Simulation summary

With RPBE//r2SCAN+rVV10, we obtain for gaseous InF2Cl (remark: only r2SCAN+rVV10 has a lab check's verdict) an energy change on forming the dimer from two monomers, per dimer of -1.44 eV.

With r2SCAN+rVV10, we obtain for gaseous AlF2(CH3) an energy change on forming the dimer from two monomers, per dimer of -2.16 eV.

With RPBE//r2SCAN+rVV10, we obtain for gaseous GaFI2 (remark: only r2SCAN+rVV10 has a lab check's verdict) an energy change on forming the dimer from two monomers, per dimer of -0.86 eV.